Calculated properties

reaction Ru(chd)(CO)3* → Ru(CO)3* + chd* on Al/Ru-terminated RuAl(110), chd: 1,3-cyclohexadiene | optB88-vdW//rev-vdW-DF2 (remark: this method puts whole depositions too far uphill) | ΔrE for separately adsorbed species -0.38 eV
a bilayer of PtSSe (S-Pt-Se from the bottom) on SnS2 in AbC BcA stacking, sites lettered from the bottom, anions in capitals, strained to a common lattice | LDA (remark: not checked against measurements) | calculated energy gap 0.74 eV
the gas-phase reaction SrCp2 + NH3 → SrCp(NH2) + CpH | ωB97M-V//PBE0-D3(BJ) (remark: not checked against measurements) | Gibbs free energy of reaction at 700 K and 1 bar 120 kJ/mol
monoclinic HfO2 [P21/c], Nb on Hf's site next to Zr on Hf's site, charge -1, spin 1, about C1 symmetry, nucleus: O with 3 Hf at 2.12 to 2.20 Å and 1 Nb at 2.25 Å, 2.25 Å from the atom with the most spin | HSE06 | isotropic ¹⁷O HFCC 1.67 MHz | ¹⁷O anisotropic hfi parameter (A∥ − a)/2 1.03 MHz | e²qQ/h for ¹⁷O -1.03 MHz | quadrupole asymmetry parameter 0.44 | net spin within the atom's Voronoi cell 0.047 electrons | p contribution to the site's PAW-sphere spin magnetisation 0.006 electrons
Si–N bond cleavage in SiF3-NHSi(OH)3 (silicon nitride cluster model) via acid hydrolysis with aqueous H3O⁺, associative pathway, 3 additional explicit waters, etchant concentration 1 mol/L | LC-ωPBE-D3(BJ)/SMD//B3LYP-D4 (remark: this method missed its lab check) | Gibbs free energy change for forming the third intermediate (adduct) from the isolated reactants at 25 °C 7.3 kJ/mol | G_rel of the 4th TS (Si–N bond-breaking step, 25 °C, separated reactants as reference) 30.7 kJ/mol | relative Gibbs energy of the post-reaction complex (25 °C, separated reactants as zero) -23.4 kJ/mol
substitutional Cl at the O site in a-InGaZnO with In:Ga:Zn = 4:2:3, O site, originally CN = 3 with r(O–In) = 2.10, 2.11, 2.18 Å | r2SCAN (remark: a learned potential made the glass; not checked against measurements; one site in one model; may include the glass's own relaxation; includes a lasting rearrangement of the glass; in a larger cell the conduction band may take its electrons) | transition level ε(1+/1-) measured down from the CBM -1.11 eV
a-Ga-Zn-O (cation ratio Ga:Zn = 1:5), O atom (bonded to 4 Zn; 2.75 Å from the defect) at an O vacancy (charge +2; the missing O was bonded to 1 Ga and 3 Zn; nearest metals Zn at 1.8 Å, Zn at 2.1 Å, Zn at 2.3 Å, Ga at 2.5 Å and Zn at 3.2 Å) | r2SCAN (remark: such values missed their lab check; a learned potential made the glass) | C_Q (e²qQ/h) of ¹⁷O 1.71 MHz | η (EFG) 0.87
rearranged form of bare β-Si3N4(0001), one impact of a neutral 25 eV Ar atom, incident along the normal, aimed at a point 0.1 Å from the highest atom, which is N, on a line that passes 0.10 Å from N at the top and 1.47 Å from Si 0.6 Å below the top, slab at 0 K | r2SCAN molecular dynamics (remark: not checked against measurements; one trajectory, not a mean) | kinetic energy retained by the reflected argon 1.33 eV | final-to-initial energy ratio of scattered Ar 5.3 % | θ_out of reflected Ar w.r.t. the surface normal 47 degrees | scattering angle θ of reflected argon (from the direction of incidence) 133 degrees
splitting of surface-bound H2O2 into surface-bound OOH and H on the rhodium (111) surface already carrying 1.9 ethylcyclopentadienyl ligands per square nanometer, in-plane cell area 1.57 nm² | RPBE//rev-vdW-DF2 (remark: any barrier to entering the layer is left out; a reactant or product has no intact minimum) | transition-state level on the energy profile, with the gas-phase reactant as zero 0.43 eV
2H-WSe2 (P63/mmc) doped on the Se site to F/(F + Se) = 6.25% (2.0×10²¹ cm⁻³), bulk vdW solid, neutral dopant array, undoped-host lattice parameters from r2SCAN+rVV10, site point group m, SOC off | HSE06 on r2SCAN+rVV10 geometries (remark: not checked against measurements; another form is close in energy, and other methods may prefer it; one dopant per cell can't show mixed charge states) | host-band free-carrier density normalised to the dopant density 0.00
zinc-blende boron nitride, Ni_B, defect charge 0, electron spin 3/2, local symmetry close to Td | PBEsol on HSE06 geometries | net unpaired spin on all boron atoms combined 0.12 electrons | net unpaired spin on all nitrogen atoms combined 1.31 electrons | net unpaired spin on all nickel atoms combined 1.56 electrons
a-Ga-Zn-O (cation ratio Ga:Zn = 2:1), O atom (bonded to 3 Ga; 2.98 Å from the defect) at interstitial H (charge -1; as H on metal; nearest metals Ga at 1.6 Å, Ga at 2.0 Å, Ga at 2.5 Å, Ga at 3.1 Å and Zn at 3.4 Å) | LAK on r2SCAN geometries (remark: such values missed their lab check; a learned potential made the glass; usually not the lowest form at this charge) | C_Q (e²qQ/h) of ¹⁷O 5.62 MHz
α-alumina [R-3c], Hf_Al–Hf_Al center, charge +1, spin 1/2, about D3 symmetry, nucleus: O with 4 Al at 1.87 to 1.98 Å, 3.59 Å from the atom with the most spin, mean of 3 alike | r2SCAN on HSE06 geometries (remark: in a test radical the isotropic part was over 25% off the all-electron value) | isotropic ¹⁷O HFCC -1.15 MHz | ¹⁷O anisotropic hfi parameter (A∥ − a)/2 -0.19 MHz
ordered Hf0.5Zr0.5O2 [Pc], Al_Zr–H_i center, net spin moment: 0 μB for charge 0, 1 μB for charge -1 | r2SCAN (remark: one charge is never the lowest (negative U); one charge would lose its carrier to a band; from an extrapolated curve; such barriers missed their lab check, and real ones can be far lower) | classical barrier for electron capture at charge state 0 (configuration-coordinate diagram) 0.25 eV | Marcus barrier for electron capture in charge state 0 0.26 eV
a-In-Ga-O (cation ratio In:Ga = 1:2), O atom (bonded to 2 In and 1 Ga; 2.67 Å from the defect) at interstitial H (charge -1; as a hydroxyl; nearest metals Ga at 2.5 Å, In at 2.6 Å, Ga at 2.8 Å, In at 2.9 Å and Ga at 2.9 Å) | r2SCAN (remark: such values missed their lab check; a learned potential made the glass; metals trap two of the electrons, and in HSE06 such forms are almost never as stable as charge +1; includes a lasting rearrangement of the glass) | C_Q (e²qQ/h) of ¹⁷O 4.80 MHz | η (EFG) 0.47
a-In-Ga-O (cation ratio In:Ga = 3:1), In atom (bonded to 6 O at 2.10 to 2.32 Å), pristine, quenched model 8 | r2SCAN with semicore states (remark: such values missed their lab check, which had only other elements; a learned potential made the glass) | quadrupole coupling constant C_Q of ¹¹⁵In 191 MHz